Calculated properties

MgAs2 (I4_122) / r2SCAN / centroid of the Mg-projected phonon DOS 218 cm⁻¹ / centroid of the As-projected phonon DOS 161 cm⁻¹
CuNiFe4O8 (C2/m) / r²SCAN+U / centroid of the Cu-projected phonon DOS 212 cm⁻¹ / centroid of the Ni-projected phonon DOS 229 cm⁻¹ / centroid of the Fe-projected phonon DOS 255 cm⁻¹ / centroid of the O-projected phonon DOS 438 cm⁻¹
BaSr3Si2 (Pmc21) / r2SCAN / centroid of the Ba-projected phonon DOS 69 cm⁻¹ / centroid of the Sr-projected phonon DOS 96 cm⁻¹ / centroid of the Si-projected phonon DOS 182 cm⁻¹
K2Ti(IO3)6 (R-3) / r2SCAN / centroid of the K-projected phonon DOS 112 cm⁻¹ / centroid of the Ti-projected phonon DOS 301 cm⁻¹ / centroid of the I-projected phonon DOS 192 cm⁻¹ / centroid of the O-projected phonon DOS 406 cm⁻¹
AgMg2WO6 (P1) / r2SCAN / centroid of the Ag-projected phonon DOS 137 cm⁻¹ / centroid of the Mg-projected phonon DOS 304 cm⁻¹ / centroid of the W-projected phonon DOS 177 cm⁻¹ / centroid of the O-projected phonon DOS 437 cm⁻¹
YGaIrO6 (P-31c) / r2SCAN / centroid of the Y-projected phonon DOS 159 cm⁻¹ / centroid of the Ga-projected phonon DOS 222 cm⁻¹ / centroid of the Ir-projected phonon DOS 204 cm⁻¹ / centroid of the O-projected phonon DOS 452 cm⁻¹
phosgenite (lead carbonate chloride) / r2SCAN / centroid of the Pb-projected phonon DOS 64 cm⁻¹ / centroid of the C-projected phonon DOS 984 cm⁻¹ / centroid of the O-projected phonon DOS 484 cm⁻¹ / centroid of the Cl-projected phonon DOS 118 cm⁻¹
Bi2NiInO6 (Pc) / r²SCAN+U / average phonon frequency ⟨ω⟩ 275 cm⁻¹ / Θ_D from the first moment of the phonon DOS 528 K / largest phonon band gap 24 cm⁻¹ / ZPE 51.2 meV atom⁻¹ / mass-specific isochoric heat capacity at 298 K 0.306 J/(g K)
LaCrAsO (P4/nmm) / r2SCAN / centroid of the La-projected phonon DOS 133 cm⁻¹ / centroid of the Cr-projected phonon DOS 181 cm⁻¹ / centroid of the As-projected phonon DOS 147 cm⁻¹ / centroid of the O-projected phonon DOS 368 cm⁻¹
Sr(PF6)F (P-1) / r2SCAN / centroid of the Sr-projected phonon DOS 133 cm⁻¹ / centroid of the P-projected phonon DOS 626 cm⁻¹ / centroid of the F-projected phonon DOS 368 cm⁻¹
NH4In(C2O4)2·2H2O (P6_222) / r²SCAN+rVV10 / centroid of the N-projected phonon DOS 614 cm⁻¹ / centroid of the H-projected phonon DOS 1715 cm⁻¹ / centroid of the In-projected phonon DOS 164 cm⁻¹ / centroid of the C-projected phonon DOS 974 cm⁻¹ / centroid of the O-projected phonon DOS 484 cm⁻¹
Ag2ZnIn2S5 (Cm) / r2SCAN / centroid of the Ag-projected phonon DOS 69 cm⁻¹ / centroid of the Zn-projected phonon DOS 138 cm⁻¹ / centroid of the In-projected phonon DOS 123 cm⁻¹ / centroid of the S-projected phonon DOS 252 cm⁻¹
CoIn2SnO6 (R3) / r²SCAN+U / centroid of the Co-projected phonon DOS 197 cm⁻¹ / centroid of the In-projected phonon DOS 173 cm⁻¹ / centroid of the Sn-projected phonon DOS 211 cm⁻¹ / centroid of the O-projected phonon DOS 436 cm⁻¹
LaAs2P3 (P2_1/m) / r2SCAN / centroid of the La-projected phonon DOS 99 cm⁻¹ / centroid of the As-projected phonon DOS 150 cm⁻¹ / centroid of the P-projected phonon DOS 290 cm⁻¹
YScSe3 (Pnma) / r2SCAN / centroid of the Y-projected phonon DOS 123 cm⁻¹ / centroid of the Sc-projected phonon DOS 205 cm⁻¹ / centroid of the Se-projected phonon DOS 138 cm⁻¹
La2OS2 (Cmc2_1) / r2SCAN / centroid of the La-projected phonon DOS 121 cm⁻¹ / centroid of the O-projected phonon DOS 316 cm⁻¹ / centroid of the S-projected phonon DOS 213 cm⁻¹
Ni2In3 (P-3m1) / r2SCAN / centroid of the Ni-projected phonon DOS 159 cm⁻¹ / centroid of the In-projected phonon DOS 123 cm⁻¹
GaSnAsO6 (P-31c) / r2SCAN / centroid of the Ga-projected phonon DOS 251 cm⁻¹ / centroid of the Sn-projected phonon DOS 201 cm⁻¹ / centroid of the As-projected phonon DOS 321 cm⁻¹ / centroid of the O-projected phonon DOS 507 cm⁻¹
langasite-type Ba3Co3(TeO6)(PO4)2 / r²SCAN+U / centroid of the Ba-projected phonon DOS 101 cm⁻¹ / centroid of the Co-projected phonon DOS 206 cm⁻¹ / centroid of the P-projected phonon DOS 635 cm⁻¹ / centroid of the Te-projected phonon DOS 251 cm⁻¹ / centroid of the O-projected phonon DOS 463 cm⁻¹
Cs2HgSe2 (Pbam) / r²SCAN+rVV10 / centroid of the Cs-projected phonon DOS 55 cm⁻¹ / centroid of the Hg-projected phonon DOS 72 cm⁻¹ / centroid of the Se-projected phonon DOS 114 cm⁻¹
Ca2OsH6 (Fm-3m) / r2SCAN / centroid of the Ca-projected phonon DOS 191 cm⁻¹ / centroid of the Os-projected phonon DOS 136 cm⁻¹ / centroid of the H-projected phonon DOS 1103 cm⁻¹
La2ScAlS6 (P2_1/c) / r2SCAN / centroid of the La-projected phonon DOS 102 cm⁻¹ / centroid of the Sc-projected phonon DOS 214 cm⁻¹ / centroid of the Al-projected phonon DOS 252 cm⁻¹ / centroid of the S-projected phonon DOS 229 cm⁻¹
MgNi3F8 (R-3m) / r²SCAN+U+rVV10 / centroid of the Mg-projected phonon DOS 330 cm⁻¹ / centroid of the Ni-projected phonon DOS 232 cm⁻¹ / centroid of the F-projected phonon DOS 330 cm⁻¹
aluminum chloride oxide (AlOCl) (Pca2_1) / r²SCAN+rVV10 / centroid of the Al-projected phonon DOS 443 cm⁻¹ / centroid of the O-projected phonon DOS 524 cm⁻¹ / centroid of the Cl-projected phonon DOS 172 cm⁻¹